## P21/c Hf₀.₅Zr₀.₅O₂ with 6.25% of the cations replaced by Cr, charge-balanced by O vacancies at 1.56% site concentration, stress-free, one quasi-random Hf15Zr15Cr2O63 cell
HSE06 results
remark: not checked against measurements
mean optical permittivity: 4.39

## tetragonal P42/nmc phase of HfO₂ with Gd (6.25% of cation sites) and Ti (3.12% of cation sites), charge-balanced by vacancies on 1.56% of the O sublattice, stress-free, one quasi-random Hf29Gd2TiO63 cell
r2SCAN+rVV10 results
remark: not checked against measurements
mean optical permittivity: 4.75

## La-doped, O-deficient tetragonal ZrO₂ (P42/nmc) with La on 6.25% of cation sites and compensating vacancies on 1.56% of O sites, clamped to the polar phase's (111) plane at 0% biaxial strain, in its own lowest orientation, one quasi-random Zr30La2O63 cell
r2SCAN results
remark: not checked against measurements
mean optical permittivity: 5.00

## Sr-doped, O-deficient tetragonal ZrO₂ (P42/nmc) with Sr on 3.12% of cation sites and compensating vacancies on 1.56% of O sites, stress-free, one quasi-random Zr31SrO63 cell
LDA results
remark: not checked against measurements
mean optical permittivity: 5.52

## La- and W-codoped o-HfO₂ (Pca2₁), La at 12.5% and W at 6.25% of the cation sublattice, stress-free, one quasi-random Hf26La4W2O64 cell
r2SCAN+rVV10 results
remark: not checked against measurements
mean optical permittivity: 4.81

## tetragonal P42/nmc phase of ZrO₂ with Gd (3.12% of cation sites) and Ga (3.12% of cation sites), charge-balanced by vacancies on 1.56% of the O sublattice, stress-free, one quasi-random Zr30GdGaO63 cell
LDA results
remark: not checked against measurements
mean optical permittivity: 5.51

## P21/c HfO₂ with 12.5% of the cations replaced by Nd, charge-balanced by O vacancies at 3.12% site concentration, stress-free, one quasi-random Hf28Nd4O62 cell
LDA results
remark: not checked against measurements
mean optical permittivity: 4.90

## polar orthorhombic (Pca21) Hf0.5Zr0.5O2 with N on 1.56% of the anion sites and F on 1.56% of the anion sites, stress-free, one quasi-random Hf16Zr16O62NF cell
r2SCAN+rVV10 results
remark: not checked against measurements
mean optical permittivity: 4.91

## tetragonal (P42/nmc) Hf0.25Zr0.75O2 with uncompensated vacancies on 1.56% of the O sites, stress-free, one quasi-random Zr24Hf8O63 cell
HSE06 results
remark: not checked against measurements
mean optical permittivity: 4.83

## tetragonal ZrO₂:Ca,Nb (P42/nmc, 3.12% Ca and 6.25% Nb relative to all cations), stress-free, one quasi-random Zr29Nb2CaO64 cell
PBEsol results
remark: not checked against measurements
mean optical permittivity: 5.60

## aluminum- and gallium-doped Pca2_1 Hf₀.₅Zr₀.₅O₂ with the two dopants on 3.12% and 3.12% of the cation sites respectively and 1.56% of the O sites vacant for charge compensation, stress-free, one quasi-random Hf15Zr15AlGaO63 cell
PBEsol results
remark: not checked against measurements
mean optical permittivity: 5.24

## monoclinic (P21/c) Hf0.5Zr0.5O2 with Ti on 37.5% of the cation sites, stress-free, one quasi-random Ti12Hf10Zr10O64 cell
r2SCAN results
remark: not checked against measurements
mean optical permittivity: 5.36

## Al- and W-codoped o-Hf₀.₅Zr₀.₅O₂ (Pca2₁), Al at 6.25% and W at 3.12% of the cation sublattice, stress-free, one quasi-random Zr15Hf14Al2WO64 cell
r2SCAN+rVV10 results
remark: not checked against measurements
mean optical permittivity: 4.89

## monoclinic (P21/c) ZrO2 with La on 12.5% of the cation sites, Ce on 6.25% of the cation sites and compensating vacancies on 3.12% of the O sites, stress-free, one quasi-random Zr26La4Ce2O62 cell
LDA results
remark: not checked against measurements
mean optical permittivity: 5.33

## monoclinic (P21/c) Hf0.5Zr0.5O2 with Er on 18.8% of the cation sites and compensating vacancies on 4.69% of the O sites, stress-free, one quasi-random Hf13Zr13Er6O61 cell
HSE06 results
remark: not checked against measurements
mean optical permittivity: 4.20

## Ga-doped, O-deficient tetragonal Hf₀.₇₅Zr₀.₂₅O₂ (P42/nmc) with Ga on 6.25% of cation sites and compensating vacancies on 1.56% of O sites, stress-free, one quasi-random Hf23Zr7Ga2O63 cell
r2SCAN results
remark: not checked against measurements; the tetragonal cell is distorted, and is tetragonal only on average; the cell is held, and may deform if free; the atoms moved further after the cell was relaxed, which leaves some stress
mean optical permittivity: 4.71

## Sr- and Mo-codoped o-ZrO₂ (Pca2₁), Sr at 6.25% and Mo at 6.25% of the cation sublattice, stress-free, one quasi-random Zr28Sr2Mo2O64 cell
r2SCAN+rVV10 results
remark: not checked against measurements
mean optical permittivity: 5.19

## Mg- and Ta-codoped o-ZrO₂ (Pca2₁), Mg at 3.12% and Ta at 6.25% of the cation sublattice, stress-free, one quasi-random Zr29Ta2MgO64 cell
r2SCAN+rVV10 results
remark: not checked against measurements
mean optical permittivity: 5.06

## Gd,Ce-codoped m-HfO₂ (P21/c), 6.25% Gd and 3.12% Ce per cation site, compensating V_O on 1.56% of O sites, stress-free, one quasi-random Hf29Gd2CeO63 cell
LDA results
remark: not checked against measurements
mean optical permittivity: 5.04

## polar orthorhombic (Pca21) HfO2 with Zr on 75% of the cation sites, stress-free, one quasi-random Zr24Hf8O64 cell
r2SCAN results
remark: not checked against measurements
mean optical permittivity: 4.96

## Y-doped, O-deficient tetragonal ZrO₂ (P42/nmc) with Y on 6.25% of cation sites and compensating vacancies on 1.56% of O sites, clamped to the polar phase's (111) plane at +1% biaxial strain, in its own lowest orientation, one quasi-random Zr30Y2O63 cell
PBEsol results
remark: not checked against measurements
mean optical permittivity: 5.46

## Hf₀.₇₅Zr₀.₂₅O₂:Sr (Pca2₁, 6.25% cation-site substitution, 3.12% of O sites vacant for charge balance), stress-free, one quasi-random Hf23Zr7Sr2O62 cell
PBEsol results
remark: not checked against measurements
mean optical permittivity: 5.10

## Ge- and Ti-codoped o-ZrO₂ (Pca2₁), Ge at 3.12% and Ti at 3.12% of the cation sublattice, stress-free, one quasi-random Zr30GeTiO64 cell
PBEsol results
remark: not checked against measurements
mean optical permittivity: 5.55

## tetragonal HfO₂:Al,Nb (P42/nmc, 6.25% Al and 6.25% Nb relative to all cations), stress-free, one quasi-random Hf28Al2Nb2O64 cell
LDA results
remark: not checked against measurements; the tetragonal cell is distorted, and is tetragonal only on average; the cell is held, and may deform if free; the atoms moved further after the cell was relaxed, which leaves some stress
mean optical permittivity: 5.18

## tetragonal (P42/nmc) ZrO2 with Zn on 3.12% of the cation sites and compensating vacancies on 1.56% of the O sites, stress-free, one quasi-random Zr31ZnO63 cell
r2SCAN results
remark: not checked against measurements
mean optical permittivity: 5.02

## Lu-doped, O-deficient tetragonal HfO₂ (P42/nmc) with Lu on 18.8% of cation sites and compensating vacancies on 4.69% of O sites, stress-free, one quasi-random Hf26Lu6O61 cell
r2SCAN+rVV10 results
remark: not checked against measurements; the tetragonal cell is distorted, and is tetragonal only on average; nearer to cubic than to tetragonal
mean optical permittivity: 4.60

## polar orthorhombic (Pca21) ZrO2 with Sn on 3.12% of the cation sites, stress-free, one quasi-random Zr31SnO64 cell
LDA results
remark: not checked against measurements
mean optical permittivity: 5.49

## Lu-doped, O-deficient tetragonal ZrO₂ (P42/nmc) with Lu on 6.25% of cation sites and compensating vacancies on 1.56% of O sites, stress-free, one quasi-random Zr30Lu2O63 cell
r2SCAN+rVV10 results
remark: not checked against measurements
mean optical permittivity: 5.04

## Hf₀.₅Zr₀.₅O₂:Pb (Pca2₁, 9.38% cation-site substitution, 4.69% of O sites vacant for charge balance), stress-free, one quasi-random Zr15Hf14Pb3O61 cell
r2SCAN results
remark: not checked against measurements
mean optical permittivity: 5.01

## monoclinic (P21/c) HfO2 with La on 12.5% of the cation sites and Nb on 12.5% of the cation sites, stress-free, one quasi-random Hf24La4Nb4O64 cell
LDA results
remark: not checked against measurements
mean optical permittivity: 5.28

## polar orthorhombic (Pca21) ZrO2 with Gd on 6.25% of the cation sites, Ce on 3.12% of the cation sites and compensating vacancies on 1.56% of the O sites, stress-free, one quasi-random Zr29Gd2CeO63 cell
LDA results
remark: not checked against measurements
mean optical permittivity: 5.50

## tetragonal (P42/nmc) Hf0.5Zr0.5O2 with La on 12.5% of the cation sites and compensating vacancies on 3.12% of the O sites, clamped to the polar phase's (001) plane at 0% biaxial strain, in its own lowest orientation, one quasi-random Hf14Zr14La4O62 cell
PBEsol results
remark: not checked against measurements; the tetragonal cell is distorted, and is tetragonal only on average
mean optical permittivity: 5.26